Formula  Space group  Functional  Energy of formation [eV/atom]  experiment
Mg2Pd5CdPb2  P4mm  r2SCAN  -0.4  -
Mg-Hg compound Mg<sub>2</sub>Hg  P4/nmm, No. 129  r2SCAN  -0.2  Mg2Hg (phase not stated): formation enthalpy -79.9 kJ/mol, or -0.276 eV/atom (298 K, Knudsen effusion mass spectrometry)
NaPS<sub>3</sub>  R3c, No. 161  r2SCAN  -0.6  -
ScZr<sub>3</sub>N<sub>4</sub> (scandium zirconium nitride)  Pm-3m, No. 221  r2SCAN  -2.0  -
AuSiP  R3m  r2SCAN+rVV10  -0.2  -
MgRu<sub>2</sub>Si<sub>2</sub> (magnesium ruthenium silicide)  I4/mmm, No. 139  r2SCAN  -0.5  -
Sr<sub>2</sub>SnSe<sub>3</sub>S  Ama2, No. 40  r2SCAN+rVV10  -1.6  -
Cs4Na3NbAs4  P-42m  r2SCAN  -0.7  -